First-principles data

PBE gives NpZn2 (space group No. 191) a magnetic moment per atom of 1.4 μB per atom.

r2SCAN predicts that CaRuSiO5 (space group No. 15) has a theoretical band gap E_g of 0.3 eV.

r²SCAN+U predicts that Sr5Co2Fe2O11 (space group No. 41) has a max. atomic moment of 3.73 μB.

r²SCAN+U gives Ba3CoFeO7 (space group No. 8) a theoretical band gap E_g of 0.7 eV.

HSE06 predicts that TlCN (space group No. 160) has a theoretical minimum vertical gap between the valence and conduction bands of 5.04 eV.

HSE06 gives CeOBr2 (space group No. 194) a theoretical minimum vertical gap between the valence and conduction bands of 2.05 eV.

r2SCAN predicts that L21 Co2VAl has a modulus of elasticity in shear of 122 GPa and a modulus of elasticity in tension of 306 GPa.

PBE gives Ti2OsPd (space group No. 221) a theoretical band gap E_g of 0.0 eV.